First-principles data

Task: estimate the ωB97X-D3(BJ) result for gaseous La(SiH3)3⁻ (doublet, anion of: tris(silyl)lanthanum).
Answer: shortest center-to-ligand La-Si distance 2.904 Å, max. central atom-ligand distance d(La-Si) 3.079 Å, narrowest Si–La–Si angle 114 ° and max. bond angle Si-La-Si 123 °